* decomposition of *CH2C(C)CHC to *CH2CCHC and *C on O-modified Ru(0001) (O adatom coverage 9.8 nm⁻²), 1.02 nm² cell: harmonic transition-state theory on optB88-vdW//rev-vdW-DF2 (remark: the same calculation in rev-vdW-DF2 missed its lab check on clean surfaces' barriers; the layer rearranges into a higher form than its reference, and a lower one may exist; the barrier may be too high, as the path starts above the reactants' lowest state) log10 of the forward rate constant in s⁻¹ (200 °C) -7.9, log10 of the forward rate constant in s⁻¹ (300 °C) -4.2, log10 of the forward rate constant in s⁻¹ (400 °C) -1.6, log10 of the backward rate constant in s⁻¹ (300 °C, per site at unit coverages) 4.8
* gaseous MoCp2F⁺, singlet, cation of: bis(cyclopentadienyl)fluoromolybdenum: ωB97X-D3(BJ) Hirshfeld charge on the Mo atom 0.63 e, Hirshfeld charge on each cyclopentadienyl ligand 0.30 e, Hirshfeld charge on the F atom -0.23 e
* t-phase ZrO2 (P42/nmc) with 9.38% Sr (cation-site basis) and 4.69% compensating O vacancies (O-site basis), stress-free, one quasi-random Zr29Sr3O61 cell: r2SCAN+rVV10 (remark: the tetragonal cell is distorted, and is tetragonal only on average; nearer to cubic than to tetragonal) mean Bader charge of Sr 1.60 e, mean Bader charge of Zr 2.69 e, mean Bader charge of O -1.35 e
* Ti adatom on free-standing penta-PdSe2 monolayer: r2SCAN+rVV10 (remark: not checked against measurements) formation energy when neutral (from hcp Ti) -0.40 eV
* isolated neutral Ca–Zn diatomic system, lowest electronic state found: scalar-relativistic r2SCAN energy of the next electron configuration found above the lowest (0.25 Å apart) 0.85 eV, energy of the next electron configuration found above the lowest (0.45 Å apart) 0.59 eV, energy of the next electron configuration found above the lowest (0.5 Å apart) 0.64 eV, energy of the next electron configuration found above the lowest (1.3 Å apart) 0.97 eV, energy of the next electron configuration found above the lowest (1.4 Å apart) 0.82 eV, energy of the next electron configuration found above the lowest (1.5 Å apart) 0.65 eV
* clean (110) surface of RuAl, surface Al atom (bonded to 6 Ru and 4 Al, and to Cl of the adsorbate; level with the adsorbate-free surface's top heavy atom) beside reacted SiH2Cl2 (split into ClSi (on Ru), 2 × H (on Ru) and Cl (on Al and Ru)), coverage 1.00 per nm²: r2SCAN ΔSCF on r2SCAN+rVV10 geometries (remark: its lab check passed, but had no case like this; its calibration, in a metal, may not carry over; other products may be lower) core-level Al 2p3/2 binding energy (from the Fermi level, calibrated to one measured line) 72.64 eV
* reaction CrO(g) → Cr(g) + O(g): ωB97M-V//ωB97X-D3(BJ) (remark: not checked against measurements; unsure, as CCSD(T) disagrees) bond dissociation energy at 0 K 4.21 eV
* hydroxylated monoclinic ZrO2(-111), with 4.5 bridging OH per nm², reaction [C6H5N]H* + HfCl4 → [C6H5N]HfCl3* + HCl at a full inhibitor layer of aniline (bound by aniline + OH* → C6H6N* + H2O; 2.3 per nm²), less one molecule per cell,, 1.33 nm² cell, gas at 10 Pa: transition-state theory on ωB97M-V//r2SCAN+rVV10 (remark: not checked against measurements; a higher saddle may lie on the way; from a constrained structure, not a true saddle; with estimated vibrations) log10 of the rate constant of the reaction from the adsorbed state in s⁻¹ (250 °C) -3.5
* Cu2O(100) slab with 5.6 bridge-bonded OH per nm² (native Cu oxide model), reaction AlMe2(OiPr) → AlMe(OiPr)* + Me* (AlMe2(OiPr) = isopropoxodimethylaluminium), 1.43 nm² cell, gas at 10 Pa: transition-state theory on HSE06-D3(BJ)//r2SCAN+rVV10 (remark: r2SCAN+rVV10 missed its lab check on sticking probabilities; includes a rearrangement of the surface; with estimated vibrations) log10 of the rate constant of the reaction from the adsorbed state in s⁻¹ (250 °C) 1.4
* electron-induced loss of a singly charged iodine cation from gas-phase CBr2I leaving neutral CBr2 and 2 free electrons: PBE0-D3(BJ)//ωB97X-D3(BJ) (remark: not checked against measurements) thermochemical threshold energy at 0 K 12.30 eV
* β-trisilicon tetranitride (P63/m, No. 176), C dopant on a Si site adjacent to a P dopant on a Si site (CSi–PSi), charge -3, C1 symmetry, local vibrational mode: the highest of 5 found about its light atoms, mainly a stretch of N-P: r²SCAN (remark: the defect has a further local mode, which wasn't calculated; further local modes may be missing) harmonic wavenumber 1405 cm-1, harmonic wavenumber (¹⁵N in place of ¹⁴N at an N 1.53 Å from the defect's P) 1367 cm-1
* 4H-carborundum, B dopant on a C site (BC), on the quasi-cubic site of C, net spin 2 μB at charge +1 and 1 μB at charge 0: HSE06 transition level above valence band (+1/0) 0.10 eV, transition level below conduction band (+1/0) 3.04 eV
* the aqueous equilibrium [Cu(H2O)4]⁺ + C3H5NO2S²⁻ ⇌ [Cu(C3H5NO2S)(H2O)]⁻ + 3 H2O, ligand, in any protonation state: L-cysteinate: ωB97M-V/SMD//B3LYP-D4 with 12 explicit outer waters (remark: this method missed its lab check; the method's mean absolute error on like measurements is 1.8 log units) log10 of the binding constant at 25 °C 12.7, standard Gibbs energy of reaction at 25 °C -72.7 kJ/mol
* an isolated pair of neutral Pd and Ir atoms, lowest electronic state found, relative to the separate atoms: scalar-relativistic Hartree-Fock (remark: not checked against measurements; lacks spin-orbit coupling, which matters here) interaction energy (1.8 Å apart) 6.979 eV, interaction energy (2 Å apart) 2.639 eV, interaction energy (2.2 Å apart) 0.623 eV
* gas-phase dissociative electron attachment e⁻ + As(vinyl)2 → As(vinyl)⁻ + C2H3: ωB97M-V//ωB97X-D3(BJ) (remark: not checked against measurements) thermochemical threshold energy at 0 K 2.05 eV
* Σ51 (117)[1-10] symmetric tilt grain boundary in rock-salt ZrN: RPBE (remark: not checked against measurements; the cut leaves faces that lie above the crystal's plain ones) work of separation 1.79 J/m²